Calculated properties

Task: estimate the r2SCAN+rVV10 result for NaAgInCl6 [P312].
Answer: theoretical band gap 0.0 eV

Q: What does hybrid DFT (HSE06) give for C6H18HgMnN4Sb2Se5 [P-1]?
A: The theoretical band gap is 2.1 eV.

Q: What does DFT (r2SCAN) give for Ca2IrCu3Sn4 [P-4m2]?
A: The theoretical band gap is 0.0 eV.

Q: What does hybrid DFT (HSE06) give for ZrTiSnC [P6_3mc]?
A: The theoretical band gap is 0.0 eV.

Q: What does hybrid DFT (HSE06) give for Tl2Mg2Mo3O12 [P2_13]?
A: The theoretical band gap is 5.2 eV.

Q: What does hybrid DFT (HSE06) give for BiAuF6 [P41212]?
A: The theoretical band gap is 3.0 eV.

Task: estimate the hybrid DFT (HSE06) result for PtInSb [P4/nmm].
Answer: theoretical band gap 0.0 eV

Task: estimate the hybrid DFT (HSE06) result for LiTbP4O12 [C2/c] (remark: 4f levels left out).
Answer: theoretical band gap 8.1 eV